TPSS gives Pb3SnS4 in Cmmm (remark: doubtful: it includes the strain energy of another functional's geometry) an energy of formation of -0.53 eV/atom.
r2SCAN meta-GGA gives ordered HfSi0.5Ge0.5 in Pmc21, #26 an energy of formation of -0.76 eV/atom.